First-principles data

Task: estimate the mBEEF result for orthorhombic Co2 Hf1 In1 in Immm, #71.
Answer: electronic density of states near the Fermi level (within about 0.4 eV) 0.739 states/eV per atom, spin polarisation near the Fermi level -24.02 % and maximum local spin moment 1.029 μB